DFT results

r²SCAN+rVV10 predicts that Nb(O2)F5 (Imm2) has a net moment of 0.00 μB/atom. r2SCAN gives CoRhTe4 (P21/c) a net moment of 0.31 μB/atom. r²SCAN+U predicts that FrFeVF6 (Imma) has a net moment of 0.00 μB/atom. r2SCAN predicts that Mn5ScTa4 (P4/mmm, no. 123) has a net moment of 0.50 μB/atom. r2SCAN predicts that Na2Rh2NpS6 (C2/m) has a net moment of 0.00 μB/atom. r²SCAN+U predicts that AgO9Pu2Rb3 (P-3m1, no. 164) has a net moment of 0.00 μB/atom. r²SCAN+U gives Cd2Co3O8 (P-1, no. 2) a net moment of 0.08 μB/atom. r2SCAN gives Cr3S6Tl2 (C2/m, no. 12) a net moment of 0.75 μB/atom. r2SCAN gives MnSSe4Zn4 (Imm2, no. 44) a net moment of 0.00 μB/atom. r2SCAN predicts that Al4BaEuO8 (P-31m, no. 162) has a net moment of 0.50 μB/atom. r²SCAN+U gives Cu6F11MgO (P1, no. 1) a net moment of 0.00 μB/atom. r2SCAN gives Ir2NiW (Pmmm, no. 47) a net moment of 0.11 μB/atom.